| formula | symmetry | case | method | remark | result |
|---|---|---|---|---|---|
| cubic Rh | Fm-3m, no. 225 | kink in the {100}-microfaceted close-packed step (A step) on the (111) surface, high-index (15 13 23) surface, non-reconstructed, kink separation 12.0 Å, terraces 8.7 Å across, average of the 9-coordinate Rh sites (bond cutoff 3.20 Å) | PBEsol | - | outward displacement from the bulk site (normal to the vicinal surface) -0.07 Å; mean change in its bond lengths from the bulk -0.9 %; centre of its occupied d states (relative to the Fermi level) -2.61 eV |
| Al(CH3CH(CH2)CH3)2Cp adsorbed on Al/Cu-terminated θ-CuAl2(101) | - | - | r2SCAN+rVV10//rev-vdW-DF2 | the same calculation in rev-vdW-DF2 missed its lab check | formation energy (against Al(CH3CH(CH2)CH3)2Cp(g)) -1.61 eV; formation energy (against Al(s), CH4(g) and H2(g)) 10.65 eV |
| non-crystalline In–Ga–Zn oxide with [In]:[Ga]:[Zn] = 3:1:2 | - | In atom (bonded to 5 O and 1 H; to 6 O without the defect; 2.08 Å from the defect) at an O vacancy with one H 3.3 Å away (charge -1; as H on metal; the missing O was bonded to 3 In and 1 Zn; the metals nearest to the vacant site are In at 1.7 Å, In at 2.1 Å, In at 2.5 Å, In at 2.7 Å and Zn at 3.7 Å) | HSE06 on r2SCAN geometries | such values missed their lab check, which had only other elements; a learned potential made the glass; it may ionize in a larger cell; metals trap two of the electrons, and in HSE06 such forms are almost never as stable as charge +1 | quadrupole coupling C_Q of ¹¹⁵In -183 MHz |
| the aqueous cleavage of the Si-O bond of Si(CH3)(OH)2-OSi(OH)3 (a cluster model of a low-k organosilicate) by water (helped by NH3) | - | 3 further explicit waters, etchant at 1 mol/L, associative path | ωB97M-V/SMD//B3LYP-D4 | this method missed its lab check | Gibbs energy barrier at 25 °C (largest rise from the reactants or any minimum reached first) 71.8 kJ/mol; log10 of the Eyring rate per bond in s⁻¹ (25 °C, 1 mol/L of etchant) 0.2; log10 of the second-order Eyring rate constant per bond in L mol⁻¹ s⁻¹ (25 °C, dilute limit) 0.2 |